DFT results

According to r²SCAN, SmGa (Cmcm) has a g(EF) of 0.68 per eV per atom.
According to r²SCAN, Y5RuSn2 (Pnma) has a g(EF) of 0.71 per eV per atom.
According to r²SCAN, Hf₆Fe₁₆Si₇ (Fm3̄m) has a g(EF) of 0.69 per eV per atom.
According to r²SCAN, Ca₂Pd₄AuAs₃ (P4̄m2) has a g(EF) of 0.59 per eV per atom.
At the r²SCAN level, Ca₂Ni₃GaSi₄ (P4̄m2) shows a g(EF) of 0.38 per eV per atom.
According to r²SCAN, Y2CBi (R-3m) has a g(EF) of 0.28 per eV per atom.
At the r²SCAN level, HfAu₉ (C2/m) shows a g(EF) of 0.34 per eV per atom.
At the r²SCAN level, NaAg₂US₄ (I4̄m2) shows a g(EF) of 0.078 per eV per atom.